Computed values

- a-SiO2 (4.1 OH/nm²), (cyclopentadienyl)tris(dimethylamido)hafnium adsorbed on a full inhibitor layer of trimethoxy(propyl)silane (bound by Si(nPr)(OMe)3 + H* → SiC5H13O2* + CH4O; 2.8 per nm²), surface cell area 1.45 nm², p = 10 Pa: transition-state theory on HSE06-D3(BJ)//r²SCAN+rVV10 (remark: not checked against measurements; one patch of a glass that a learned potential made; the slab has a lower form; with estimated vibrations) log10 of the equilibrium fractional coverage of the molecular (non-dissociated) precursor state at 250 °C, ignoring its reactions -9.2
- amorphous Si3N4 with 4.3 NH2 and 4.3 NH per nm², carrying the product of N-H* + Mo(NMe2)4 → N-Mo(NMe2)3* + HNMe2, H2 adsorbed, 1.16 nm² cell, gas at 10 Pa: transition-state theory on optB88-vdW//r²SCAN+rVV10 (remark: not checked against measurements; one patch of a glass that a learned potential made; the reference surface relaxed to a lower form; the slab has a lower form) log10 of the equilibrium fractional coverage of the molecular (non-dissociated) precursor state at 250 °C, ignoring its reactions -11.3